Calculated properties

formula & symmetry & system & functional & density of states within about 0.2 eV of the Fermi energy [states/eV per atom] & highest spin magnetic moment among all atomic sites [Bohr magnetons] & largest orbital moment magnitude on any atom [Bohr magnetons] \\
\hline
CuNpPO & #129 & +2.4% uniaxial strain along [001] & PBEsol+SOC & 1.255 & 2.788 & 2.333 \\